Simulation summary

RPA on r2SCAN's orbitals gives an additional Na atom in F-doped silica glass (SiOF) with 7% F (charge: +1, configurational average over supercells) (remark: not checked against measurements; the glass is a bond-switching model; from 1 of 3 cells) a change from r2SCAN in the barrier to migrate 10 Å from the lowest site of -0.01 eV.
r2SCAN+rVV10 gives HCl-adsorbed a-HfO2 (10.0 HCl/nm², initially bare surface) (A = 1.20 nm² per surface cell) (remark: a rebuilt layer, which a real surface needn't reach; one patch of a glass that a learned potential made) a mean Bader charge of added H bonded to 1 O of 0.62 e and an average H–O distance for added H with 1 bonded O neighbours of 0.975 angstrom.
DFT-r2SCAN predicts that an Al(Ga)-H(i) pair in InGaZnO4 (P2/m) (Ga and Zn ordered in rows, charge +1, C1 but nearly Cs symmetry, local vibrational mode: the 2nd highest of 4, a bend or wag of H across its bond to O) has a fractional contribution of the defect's hydrogen atom to the kinetic energy of the mode of 0.86, a normalized kinetic energy distribution (KED) weight in the mode for a neighboring O atom 0.97 Å away from the defect's H of 0.06 and a fractional contribution of the defect's aluminum atom to the kinetic energy of the mode of 0.03.
PBE0-D3(BJ) predicts that gaseous TiEtCl3 has a permanent electric dipole moment of 2.09 D, a highest occupied molecular orbital (HOMO) energy of -8.25 eV, a calculated frontier orbital energy gap of 5.29 eV, a zero-point vibrational energy (ZPVE) of 178.3 kJ/mol, a S⦵(298 K) of 412 J/(mol K) and a strongest infrared absorption peak, harmonic wavenumber of 501 cm-1.
DD-r2SCAN gives Mg on Si's site in 4H-SiC (P63mc) (in its lowest form at each charge) (remark: not checked against measurements) a min eig(Pij), elastic dipole tensor, q = -2, EF − E_VBM = 0 (positive for expansion) of 9.8 eV, a second-largest principal value of the elastic dipole tensor Pij at q = -2 with the Fermi level at the valence band edge (positive sign for expansion) of 9.8 eV and a P_max(q = -2, EF = E_VBM), largest eigenvalue of the elastic dipole tensor (positive = expansion) of 15.9 eV.
r2SCAN+rVV10//rev-vdW-DF2 predicts that the reaction CH3CH2I* → CH2CH2I* + H* on Ru(0001) precovered with 5.9 CH3 per nm² (1.02 nm² cell) (remark: the same calculation in rev-vdW-DF2 missed its lab check on clean surfaces' barriers; any barrier to entering the layer is left out; the saddle is mainly another motion than the bond's breaking; further bonds break past the saddle; the top lies below the separated reactants or products) has a transition-state energy relative to the gas-phase reactant of -0.84 eV.
harmonic transition-state theory on rev-vdW-DF2 gives the reaction MoH2Cp2* → MoH2(cyclo[CCHCHCHCH])(Cp)* + H* on Si-terminated Mo3Si(110) (remark: this method missed its lab check on barriers) a log10(k1/s⁻¹), forward step, T = 200 °C of 12.1, a log10(k1/s⁻¹), forward step, T = 300 °C of 12.3, a log10(k1/s⁻¹), forward step, T = 400 °C of 12.5, a 300 °C reverse rate constant per site at unit coverages, log10(k/s⁻¹) of 2.1 and a log10 of the reaction probability per gas-surface collision at 300 °C of 0.0.
scalar-relativistic MP2 gives the C + Ge system (two neutral atoms in free space) (collision treated classically, repulsive wall only, lowest state found, as a function of relative translational energy) (remark: not checked against measurements) a transport cross section at 100 eV of 2.14 Å², a transport cross section at 300 eV of 1.18 Å², a transport cross section at 1000 eV of 0.558 Å² and a transport cross section at 3000 eV of 0.234 Å².
DFT-PBEsol gives Ta at the Σ11 (113)[1-10] symmetric tilt grain boundary in fcc Ir (1.17 solute atoms per nm²) (remark: the same calculation in r2SCAN missed its lab check) a most negative segregation energy among the sites, from the most stable site in bulk Ir (negative = attractive) of -0.10 eV.
LAK on r2SCAN geometries gives an In atom (bonded to 5 O; 3.98 Å from the defect) at an O vacancy (charge 0; the missing O was bonded to 2 In, 1 Ga and 1 Zn; nearest metals In at 1.5 Å, In at 1.7 Å, Ga at 2.3 Å, Zn at 2.9 Å and Ga at 3.4 Å) in amorphous In-Ga-Zn oxide (In:Ga:Zn = 3:1:2) (remark: such values missed their lab check, which had only other elements; a learned potential made the glass; includes a lasting rearrangement of the glass) a C_Q(¹¹⁵In) of -227 MHz.
transition-state theory on rev-vdW-DF2//r2SCAN+rVV10 (no better than guessing on published processes) gives the initial uptake of tetrakis(dimethylamido)hafnium after the inhibitor aniline (100 Pa; a layer with a one-molecule gap in each cell wherever it stays) on bare W(110) versus amorphous Si2N2O with 1.7 NH2, 3.4 OH and 3.4 NH per nm² (p_precursor = 10 Pa) (remark: this method missed its lab check on sticking probabilities; first steps on ideal surfaces, not a film's selectivity; one patch of a glass that a learned potential made; the slab has a lower form; this approach missed its lab check on selectivity; uptake on W(110) may be too high) a lg of the substrate-to-substrate uptake rate ratio, W(110) divided by Si2N2O, T = 150 °C of 2.5, a lg of the substrate-to-substrate uptake rate ratio, W(110) divided by Si2N2O, T = 250 °C of 4.5 and a lg of the substrate-to-substrate uptake rate ratio, W(110) divided by Si2N2O, T = 350 °C of 5.9.
ωB97M-V/SMD//B3LYP-D4 predicts that Si–O scission in Si(OH)3-OH by H3PO4(aq) (plus 3 explicit H2O, etchant conc. 1 M, proceeding associatively) (remark: this method missed its lab check) has a ΔGPC relative to isolated reactants (T = 25 °C) of 13.5 kJ/mol.
rev-vdW-DF2 predicts that NiCl on Ni/Si-terminated NiSi(111) (remark: this method missed its lab check) has a formation energy relative to Ni(s), HCl(g) and H2(g) of -1.90 eV.
LDA on r2SCAN+rVV10 geometries predicts that a Pca2_1 Hf0.5Zr0.5O2 (101) slab in vacuum (8 cation layers) (polar axis c, Hf and Zr in alternate planes, with 1 × (O²⁻ added on the positive face and O²⁻ taken off on the negative face) per 37 Å² cell) (remark: not checked against measurements; it may have no barrier to the lower form; only metastable) has a vacuum level of the positively polarized surface relative to the negatively polarized surface of 2.21 eV.
DFT-r2SCAN gives a random zinc-blende InP0.25As0.75 alloy a unit-cell edge length a of 6.059 angstrom, an average As-In bond length of 2.640 angstrom and an average In-P bond length of 2.575 angstrom.
HSE06 ΔSCF gives an O atom (bonded to 2 Zn at 1.85 to 1.87 Å and 1 In at 2.01 Å; 3.8 Å from the defect's centre; at the interface) at an O vacancy with added F (charge +1; 0.8 Å into the amorphous InGaZnO4 from the interface) in a stack of amorphous HfO2 on amorphous InGaZnO4 (remark: atoms' shifts narrowly missed their lab check; one small model of the interface; includes a wider rearrangement of the stack; atoms move off their sites) an O 1s core-level shift relative to the same atom in the defect-free structure of 0.53 eV.
DFT-r2SCAN gives HfO2 with the monoclinic P21/c structure and 3.12% cationic substitution by Te (relaxed lattice parameters and positions (zero stress), one Hf31TeO64 SQS, no configurational averaging) (remark: not checked against measurements) a mean electronic dielectric constant of 4.61.
DFT-r2SCAN predicts that Cu self-adatom on fcc Cu(111) (non-reconstructed surface) (remark: this method missed its lab check) has a migration activation energy of 0.05 eV and an activation energy of diffusion, formation plus migration of 0.94 eV.
r2SCAN+rVV10 predicts that the reaction Hf* + 4 F* + TMEDA(g) → Hf vacancy + HfF4(TMEDA)(g) (TMEDA = tetramethylethylenediamine) at a top Hf atom (originally bonded to 6 F) on amorphous HfF4 (1.39 nm² cell) (remark: not checked against measurements; one site of one small amorphous model) has an energy of the overall reaction per atom removed of 0.83 eV.
DFT-r2SCAN gives Fe diffusing interstitially in beta-Si3N4 (P6_3/m) (path: the lowest for long-range travel along one line, charge 0) (remark: the supercell may bias an open shell's anisotropy; not checked against measurements) a minimum eigenvalue of ΔPij = Pij(saddle) − ⟨Pij(ground state)⟩, averaged over orientations, P being the elastic dipole tensor (positive for expansion) of 0.2 eV, an intermediate principal value of the saddle-point elastic dipole tensor relative to the orientation-averaged ground state (positive = expansive) of 2.1 eV and a maximum eigenvalue of the elastic dipole difference P_saddle − ⟨Pgs⟩, with ⟨ ⟩ the average over orientations (positive = expansive) of 4.9 eV.
DD-PBE0 predicts that molecular N2 at an interstitial site in a-In-Ga-O (In:Ga atomic ratio 2:1) (vs. gas-phase N2, Fermi level set to the CB edge, site by a void, relaxed structure for q = 0: N2 molecule, zero metal coordination on each N) (remark: a learned potential made the glass; not checked against measurements; without dispersion; one site in one model) has a charged-state formation energy (q = 0) of 2.43 eV.
r2SCAN-D4//ωB97X-D3(BJ) gives electron-impact ion-pair formation from gas-phase ICl3 giving ICl2⁺ and Cl⁻ (remark: not checked against measurements) a reaction threshold energy from thermochemistry at 0 K of 7.21 eV.
HSE06 ΔSCF on r2SCAN+rVV10 geometries predicts that a C atom (bonded to H, 2 C and Hf; one of 5 alike) of intact adsorbed HfCp(NMe2)3 on dehydrated amorphous SiO2 with strained, exposed Si sites and 1.4 free OH/nm² (coverage = 0.69/nm2) (remark: not checked against measurements; one small patch, and a learned potential made the glass; the surface is metastable, as it has a lower form; partly dissociated, with a bond stretched by over 18%) has a ΔEB(C 1s) vs. C bonded to H, 2 C and Hf in HfCp(NMe2)3(g) of 1.06 eV.
ωB97X-D3(BJ) gives gaseous ZrCp(NH2)⁺ (doublet, cation of: amido(cyclopentadienyl)zirconium) a zero-point vibrational energy of 2.960 eV.